DFT results

B3LYP-D4/C-PCM predicts that the first transition state for aqueous cleavage of the Ga-O bond in GaF2(H2O)-OGa(OH)2(H2O), a cluster model of Ga2O3, by H2O2 with its O-O bond intact (3 further explicit waters, etchant at 1 mol/L, a path on which the metal first binds the new group; at this point: Ga-O forms and H transfer) has a Ga-O distance (bond to the leaving group) of 2.029 Å, a magnitude of the imaginary frequency of 586 cm-1, a Ga-O distance (forming bond) of 2.162 Å and an angle between the forming bond and the bond to the leaving group of 87 degrees.